First-principles data

- CsPaSb2 [R-3m]: r²SCAN+rVV10 Sb-site V_zz 5.49 ×10²¹ V/m², asymmetry parameter η of the Sb EFG tensor 0.00, absolute value of the nuclear quadrupole coupling constant of antimony 72.1 MHz, highest NQR transition frequency for Sb 21.6 MHz
- SnPd5Mg2Si2 [P4/mbm]: DFT-r2SCAN DOS at the Fermi level 0.30 per eV per atom